Ho5NiPb3 (space group #193) by r2SCAN, for the best-conducting or the mean polarisation (remark: above a zero of ε1 at 0.90 eV that is too damped to count) → first plasmon energy Ep (best-conducting or mean polarisation) 12.95 eV
Ba2InO4 (space group I4/mmm) by r2SCAN+rVV10, for the best-conducting or the mean polarisation → first plasmon energy Ep (best-conducting or mean polarisation) 1.67 eV
TlPr4Te3 (space group I4/mmm) by r2SCAN+rVV10, for the best-conducting or the mean polarisation (remark: above a zero of ε1 at 0.72 eV that is too damped to count) → first plasmon energy Ep (best-conducting or mean polarisation) 13.75 eV
Lu4B3C4 (space group #12) by r2SCAN, for the best-conducting or the mean polarisation (remark: above a zero of ε1 at 1.69 eV that is too damped to count) → first plasmon energy Ep (best-conducting or mean polarisation) 18.86 eV
Cu5Si2 (space group #63) by r2SCAN, for the best-conducting or the mean polarisation → first plasmon energy Ep (best-conducting or mean polarisation) 17.32 eV
Mo3S3Br (space group #148) by r2SCAN, for the best-conducting or the mean polarisation (remark: above a zero of ε1 at 0.81 eV that is too damped to count) → first plasmon energy Ep (best-conducting or mean polarisation) 22.59 eV
ordered Hf0.5Ti0.5N (space group #166) by r2SCAN, for the best-conducting or the mean polarisation (remark: above a zero of ε1 at 3.00 eV that is too damped to count) → first plasmon energy Ep (best-conducting or mean polarisation) 15.43 eV
Sc2AsTe (space group #166), wavelength: 633, thickness: 10 by r2SCAN, for the best-conducting or the mean polarisation → first plasmon energy Ep (best-conducting or mean polarisation) 1.13 eV
LiMgIn (space group #194) by r2SCAN, for the best-conducting or the mean polarisation → first plasmon energy Ep (best-conducting or mean polarisation) 11.41 eV
ZrNbN (space group #129) by r2SCAN, for the best-conducting or the mean polarisation (remark: above a zero of ε1 at 2.44 eV that is too damped to count) → first plasmon energy Ep (best-conducting or mean polarisation) 12.31 eV
MgAl2Ge2 (space group P-3m1) by r2SCAN, for the best-conducting or the mean polarisation (remark: above a zero of ε1 at 0.36 eV that is too damped to count) → first plasmon energy Ep (best-conducting or mean polarisation) 15.26 eV
Hf5N2 (space group C2/c) by r2SCAN, for the best-conducting or the mean polarisation (remark: above a zero of ε1 at 0.51 eV that is too damped to count) → first plasmon energy Ep (best-conducting or mean polarisation) 16.94 eV
Fe13Pb2 (space group #2) by r2SCAN, for the best-conducting or the mean polarisation (remark: above a zero of ε1 at 6.04 eV that is too damped to count) → first plasmon energy Ep (best-conducting or mean polarisation) 14.79 eV
Ti2NbSn (space group #63) by r2SCAN, for the best-conducting or the mean polarisation (remark: above a zero of ε1 at 0.88 eV that is too damped to count) → first plasmon energy Ep (best-conducting or mean polarisation) 18.03 eV
Bi4InSe7 (space group #164) by r2SCAN+rVV10, for the best-conducting or the mean polarisation (remark: above a zero of ε1 at 0.35 eV that is too damped to count) → first plasmon energy Ep (best-conducting or mean polarisation) 16.33 eV
Pr4AsSe3 (space group #139) by r2SCAN+rVV10, for the best-conducting or the mean polarisation → first plasmon energy Ep (best-conducting or mean polarisation) 2.01 eV
In4SbTe3 (space group #139) by r2SCAN+rVV10, for the best-conducting or the mean polarisation (remark: above a zero of ε1 at 1.43 eV that is too damped to count) → first plasmon energy Ep (best-conducting or mean polarisation) 14.15 eV
Ti2AlC MAX phase, wavelength: 555, thickness: 200 by PBEsol, for the best-conducting or the mean polarisation (remark: above a zero of ε1 at 1.59 eV that is too damped to count) → first plasmon energy Ep (best-conducting or mean polarisation) 16.38 eV
Sc2HfN3 (space group #71), wavelength: 633, thickness: 10 by PBEsol, for the best-conducting or the mean polarisation → first plasmon energy Ep (best-conducting or mean polarisation) 1.96 eV
Fe6CoGe (space group P4/mmm) by r2SCAN, for the best-conducting or the mean polarisation (remark: above a zero of ε1 at 6.29 eV that is too damped to count) → first plasmon energy Ep (best-conducting or mean polarisation) 16.69 eV
Hf6Cu7Zn16 (space group #225) by r2SCAN, for the best-conducting or the mean polarisation (remark: above a zero of ε1 at 0.89 eV that is too damped to count) → first plasmon energy Ep (best-conducting or mean polarisation) 14.74 eV
Sc2ZrN3 (space group #71) by r2SCAN, for the best-conducting or the mean polarisation → first plasmon energy Ep (best-conducting or mean polarisation) 2.04 eV
La5In2Te2 (space group #64) by r2SCAN+rVV10, for the best-conducting or the mean polarisation (remark: above a zero of ε1 at 0.31 eV that is too damped to count) → first plasmon energy Ep (best-conducting or mean polarisation) 12.41 eV
TaCo2B3 (space group #62) by r2SCAN, for the best-conducting or the mean polarisation (remark: above a zero of ε1 at 0.29 eV that is too damped to count) → first plasmon energy Ep (best-conducting or mean polarisation) 23.43 eV
NbIr2 (space group #141) by r2SCAN, for the best-conducting or the mean polarisation (remark: above a zero of ε1 at 0.72 eV that is too damped to count) → first plasmon energy Ep (best-conducting or mean polarisation) 13.74 eV
Fe4Ni5 (space group #139) by r2SCAN, for the best-conducting or the mean polarisation → first plasmon energy Ep (best-conducting or mean polarisation) 11.84 eV
ThAuSi (space group #187) by r2SCAN, for the best-conducting or the mean polarisation (remark: above a zero of ε1 at 0.66 eV that is too damped to count) → first plasmon energy Ep (best-conducting or mean polarisation) 15.00 eV
In4Bi3As (space group #221) by r2SCAN+rVV10, for the best-conducting or the mean polarisation (remark: above a zero of ε1 at 1.23 eV that is too damped to count) → first plasmon energy Ep (best-conducting or mean polarisation) 13.48 eV
cubic perovskite BaFeO3 by r2SCAN, for the best-conducting or the mean polarisation (remark: above a zero of ε1 at 0.90 eV that is too damped to count) → first plasmon energy Ep (best-conducting or mean polarisation) 3.75 eV
Ti4CO5 (space group #12) by r2SCAN+rVV10, for the best-conducting or the mean polarisation (remark: above a zero of ε1 at 1.62 eV that is too damped to count) → first plasmon energy Ep (best-conducting or mean polarisation) 12.51 eV
Pt5AlP (space group P4/mmm) by r2SCAN, for the best-conducting or the mean polarisation (remark: above a zero of ε1 at 0.50 eV that is too damped to count) → first plasmon energy Ep (best-conducting or mean polarisation) 18.86 eV
Heusler Co2FeSn (space group Fm-3m) by r2SCAN, for the best-conducting or the mean polarisation → first plasmon energy Ep (best-conducting or mean polarisation) 1.14 eV